Computed values

* the reaction COOH* → CO2* + H* on Mo(111): harmonic transition-state theory on optB88-vdW//rev-vdW-DF2 (remark: the same calculation in rev-vdW-DF2 missed its lab check on barriers) lg(k_fwd/s⁻¹) at 200 °C 9.0, lg(k_fwd/s⁻¹) at 300 °C 9.7, lg(k_fwd/s⁻¹) at 400 °C 10.2, log10 k_b (s⁻¹ per site, unit coverages) at 300 °C -0.9
* bond scission in CCHCHCHC* to give CHCHCHC* and a carbon adatom on Ru(0001) with a pre-existing oxygen adlayer of 9.8 atoms per nm², 1.02 nm² cell: harmonic transition-state theory on optB88-vdW//rev-vdW-DF2 (remark: the same calculation in rev-vdW-DF2 missed its lab check on clean surfaces' barriers; the barrier may be too low, as DFT didn't follow the whole path) lg(k_fwd/s⁻¹) at 200 °C -16.6, lg(k_fwd/s⁻¹) at 300 °C -11.5, lg(k_fwd/s⁻¹) at 400 °C -7.9, log10 k_b (s⁻¹ per site, unit coverages) at 300 °C 3.8
* the reaction CH3C(O)CC(CH3)O* → CH3C(C)O* + CH3CO* on Ir(111): harmonic transition-state theory on RPBE//rev-vdW-DF2 lg(k_fwd/s⁻¹) at 200 °C 3.4, lg(k_fwd/s⁻¹) at 300 °C 5.0, lg(k_fwd/s⁻¹) at 400 °C 6.0, log10 k_b (s⁻¹ per site, unit coverages) at 300 °C -1.5
* removal of the CH3C(O)CHC(CH2)O ligand from adsorbed Ni(CH3C(O)CHC(CH2)O) on Ni(111) to form Ni* + CH3C(O)CHC(CH2)O*: harmonic transition-state theory on RPBE//rev-vdW-DF2 lg(k_fwd/s⁻¹) at 200 °C 3.3, lg(k_fwd/s⁻¹) at 300 °C 5.0, lg(k_fwd/s⁻¹) at 400 °C 6.2, log10 k_b (s⁻¹ per site, unit coverages) at 300 °C 12.1